DFT results

At the HSE06 on r²SCAN+rVV10 geometries level, a free-standing (001) film of 2 cation layers cut from tetragonal (P42/nmc) ZrO2 (indexed on a 3.6 × 3.6 × 5.2 Å cell, with 2 × (O replaced by 2 F) on each face per 26 Å² cell) (remark: not checked against measurements; the film left that phase as it relaxed, and what it became depends on the search; the k-mesh can miss a band edge) shows a mean IE of the two faces of 8.94 eV, an E_vac − E_CBM averaged over both faces of 3.00 eV and a computed band gap Eg (counting any surface states) of 5.94 eV. According to HSE06 on r²SCAN+rVV10 geometries, a free-standing (010) film of 6 cation layers cut from polar orthorhombic (Pca21) HfO2 (polar axis c, bare) (remark: not checked against measurements; the k-mesh can miss a band edge) has a mean IE of the two faces of 8.16 eV, an E_vac − E_CBM averaged over both faces of 2.75 eV and a computed band gap Eg (counting any surface states) of 5.40 eV. At the one-shot HSE06 on r²SCAN+rVV10 orbitals and geometries level, a free-standing (001) slab of monoclinic (P21/c) Hf₀.₅Zr₀.₅O₂ with 5 cation layers (alternating Hf and Zr planes, bare surfaces) (remark: this method missed its lab check; the k-mesh can miss a band edge) shows a bulk-referenced ionization potential on the side with the higher vacuum level of 8.46 eV and an ionisation potential from the bulk valence band maximum at the lower-vacuum-level face of 8.39 eV.